Computed values

| compound | space group | functional | result |
|---|---|---|---|
| K2Cd2Si2O7 | P-31m | DFT (r2SCAN) | electron effective mass 0.42 electron masses |
| Ag2 Mn2 S6 Ta1 | C2/m, #12 | hybrid DFT (HSE06) | theoretical band gap 0.0 eV |
| VCo5Ga2 | I4/mmm | DFT (r2SCAN) | nearest neighbours (Co–Co) 2.44 Å; nearest neighbours (V–Co) 2.44 Å; nearest neighbours (Co–Ga) 2.50 Å |
| C17H12MnNO4 | P-1 | r2SCAN+rVV10 shifted to the HSE06 gap | refractive index at 589 nm (at 25° from a) 1.72; refractive index at 589 nm (at 20° from b) 1.98; refractive index at 589 nm (at 36° from c) 2.12 |
| BaYPd10 | Pmmm | DFT (r2SCAN) | states at the Fermi level per eV per atom of its element (Ba 5d) 0.19; states at the Fermi level per eV per atom of its element (Y 4d) 0.23; states at the Fermi level per eV per atom of its element (Pd 4d) 0.96 |
| Br6 Se1 Tl2 | I4/m, #87 | r2SCAN with spin–orbit coupling | valence split off energy 0.26 eV; valence spin splitting 0.00 meV; valence spin splitting coefficient α 0.00 eV Å; conduction spin splitting 0.00 meV; conduction spin splitting coefficient α 0.00 eV Å |
| B2 Co1 O16 S4 | P21/c, #14 | hybrid DFT (HSE06) | theoretical least direct gap 5.10 eV |
| In1 Te2 Zr1 | R3m, #160 | r2SCAN+rVV10 | band centre from the Fermi level (filled shells, Te 5s) -11.82 eV; electrons per atom (filled shells, Te 5p) 4.4; band centre from the Fermi level (filled shells, Te 5p) -3.43 eV |